DFT results

Q: What does r²SCAN give for CaMgNH [I41md]?
A: The E − E(I-4m2 ordering) is -20.59 meV atom⁻¹.

Q: What does PBE+D3(BJ) give for ordered Hf0.25Zr0.75S0.5Se1.5 [Pm]?
A: The shortest Hf–neighbor distance in the first coordination shell is 2.536 Å and the longest Hf bond length in the first coordination shell is 2.684 Å.

Task: estimate the r²SCAN result for ScInO3 [R32].
Answer: harmonic mean of the directional hole effective masses 1.435 m₀

Task: estimate the PET-OMAD-S (machine-learned potential) result for GaAl2 [P-3m1].
Answer: V/N 16.6 Å³/atom

Task: estimate the MACE-MPA-0 (machine-learned potential) result for Zr2InBiTe2 [P-4m2].
Answer: V/N 25.3 Å³/atom

Q: What does r²SCAN+rVV10 give for MoRuSi [F-43m]?
A: The calculated electronic band gap is 0.00 eV.

Task: estimate the PET-OMAD-S (machine-learned potential) result for ordered In0.125Ga0.375Al0.5N [Cm] (+0.5% uniaxial strain along [001]).
Answer: strain energy 0.227 meV atom⁻¹ and uniaxial stress (+ tensile, − compressive) 1.289 GPa

Q: What does LDA give for YScGaN3 [I4mm] (remark: doubtful)?
A: The electron band mass is 0.24 m₀.

Task: estimate the GLLB-SC result for CsPbBrCl2 perovskite [P4/mmm] (-3% biaxial strain in the (100) plane) (remark: doubtful: the result may have an error that comes from the set-up or the analysis).
Answer: electron band mass 0.26 m₀

Q: What does GW (G₀W₀@PBE) give for AlPO4 [I-4] (+2% biaxial strain in the (001) plane)?
A: The calculated lowest direct bandgap is 8.957 eV.

Q: What does GGA-PBEsol give for InAl2P3 [P3m1] (-1.2% biaxial strain in the (0001) plane)?
A: The harmonic mean of the directional hole effective masses is 0.302 m₀, the strain energy is 3.367 meV atom⁻¹ and the ⟨σ_∥⟩ (tension positive) is -2.071 GPa.

Task: estimate the Stillinger-Weber (force field) result for wurtzite CdTe [P63mc] (+1.5% uniaxial strain along [1-100]).
Answer: lowest optical phonon frequency at Γ (imaginary shown as negative) 47.32 cm⁻¹

Q: What does r²SCAN give for Sc3Si2N3O4 [I-4m2]?
A: The unit cell dimension a is 3.496 Å, the c lattice constant is 18.60 Å, the volumetric mass density is 4.341 g/cm3, the mean distance to the closest neighbouring atom is 1.914 Å, the shortest Sc–neighbor distance in the first coordination shell is 2.042 Å and the longest Sc bond length in the first coordination shell is 2.702 Å.

Task: estimate the PET-OMAD-S (machine-learned potential) result for Ti2MoAl [Fm-3m].
Answer: V/N 15.4 Å³/atom

Task: estimate the MACE-MPA-0 (machine-learned potential) result for TlKPb2I6 [P4/mmm].
Answer: lowest optical phonon frequency at Γ (imaginary shown as negative) -42.31 cm⁻¹

Task: estimate the LDA result for Sr2PbSnO6 [I4/m].
Answer: lowest optical phonon frequency at Γ (imaginary shown as negative) -103.2 cm⁻¹